Computed values

optB86b-vdW predicts that TiAgZnGa (space group P4mm) has a volume of 15.6 Å³ per atom.

DFT-LDA gives In2GaBBi2Sb2 (space group Pmm2, #25) a volume of 29.0 Å³ per atom.